DFT results

[SevenNet-0 (machine-learned potential)] HfNb2Si2C5 [P3m1]: volume = 13.0 Å³ per atom
[HSE06 hybrid DFT] B19 PtMo, strained +2.4% in shear between [010] and [001]: calculated electronic band gap = 0.00 eV
[HISS] LaH2Br [No. 166]: calculated electronic band gap = 3.61 eV
[DFT (PBEsol)] Ga12Mn [No. 204]: mass per unit volume = 7.146 g/cm³, nearest-neighbor distance averaged over all atoms = 2.679 angstrom, unit cell dimension a = 7.455 angstrom, avg. NN distance at the Ga site (11 neighbors) = 2.782 angstrom
[DFT (PBEsol)] ZrNiF6 [No. 148]: largest local spin magnetic moment μ_spin = 1.712 μ_B
[PET-OMAD-S (machine-learned potential)] Cd2STe [No. 122]: volume = 29.1 Å³ per atom
[PET-OMAD-S+D3(BJ) (machine-learned potential)] HgSb2Se2Cl2 [No. 12]: volume = 25.3 Å³ per atom
[HSE06 hybrid DFT] Ga4Sc3Si2 [No. 189]: near-Fermi-level density of states (DOS, window half-width ≈ 0.2 eV) = 0.327 states/eV per atom
[DFT (PBEsol)] Al4CuMg [No. 12]: lowest zone-centre optic mode frequency (negative when imaginary) = 59.42 cm⁻¹
[PET-OMat-S (machine-learned potential)] Co4Fe3Ge [No. 123]: lowest zone-centre optic mode frequency (negative when imaginary) = 123.9 cm⁻¹
[PBEsol+SOC] Al4PAs3 [No. 115]: hole effective mass (harmonic mean over directions) = 0.282 mₑ
[r2SCAN meta-GGA] GaNaRb2I4 [No. 10], at 2 gigapascals: volume = 38.0 Å³ per atom
[r2SCAN meta-GGA] Al3Ga3N5As [No. 156]: near-Fermi-level density of states (DOS, window half-width ≈ 0.4 eV) = 0.090 states/eV per atom
[DFT (PBEsol)] RhNaS2 [No. 164], under uniaxial strain of +2% in the [11-20] direction (remark: without LO-TO splitting): ω_max(Γ) = 327 cm⁻¹
[r²SCAN+SOC] WV4 [No. 166]: near-Fermi-level density of states (DOS, window half-width ≈ 0.2 eV) = 1.375 states/eV per atom
[HSE06 hybrid DFT] Ga4Pt2ZrHf [No. 38]: near-Fermi-level density of states (DOS, window half-width ≈ 0.4 eV) = 0.298 states/eV per atom, Voigt–Reuss–Hill shear modulus = 71.23 GPa, Young's modulus E in the Hill approximation = 185.8 GPa, highest zone-center phonon frequency of the computed cell = 254.8 cm⁻¹, mixing enthalpy with respect to Cmcm ZrPtGa2 and Cmcm HfPtGa2 = -0.773 meV/atom, Voigt-Reuss-Hill Poisson ratio ν_VRH = 0.304
[r2SCAN meta-GGA] Ga2ZnAgBa [No. 119]: c-axis resistivity–mean free path product = 15.46 10⁻¹⁶ Ω m²
[DFT (PBEsol)] Cd2Zn4SeS5 [P1], +3% uniaxial strain along [001], other dimensions held: lowest zone-centre optic mode frequency (negative when imaginary) = 52.39 cm⁻¹, orientationally averaged electronic relative permittivity εr,∞ = 6.495, direction-averaged n(0) = 2.549
[LDA (VWN)] InCu7 [No. 225]: near-Fermi-level density of states (DOS, window half-width ≈ 0.2 eV) = 0.240 states/eV per atom
[HSE06 hybrid DFT] PtCoB2 [No. 38]: bulk elastic modulus = 311 GPa
[MACE-MPA-0 (machine-learned potential)] CoAl2 [Fm-3m]: longitudinal wave velocity of the polycrystalline aggregate = 6.354 km s⁻¹, vt (polycrystal) = 3.296 km s⁻¹, Debye temperature derived from elastic moduli = 447.1 K
[r2SCAN meta-GGA] TiPtAg [I4mm], on the lattice of TiNiAg: lowest zone-centre optic mode frequency (negative when imaginary) = 163.1 cm⁻¹
[r2SCAN meta-GGA] Pb4S3Se [No. 47]: unit cell dimension a = 4.256 angstrom, cell parameter along the b axis = 6.045 angstrom, length of lattice vector c = 8.516 angstrom, mass per unit volume = 7.609 g/cm³, nearest-neighbor distance averaged over all atoms = 2.993 angstrom, mean nearest-neighbour (NN) distance of lead for a coordination number of 6 = 3.014 angstrom
[HSE06 hybrid DFT] MoSi2-type PdZr2 [No. 139]: calculated electronic band gap = 0.00 eV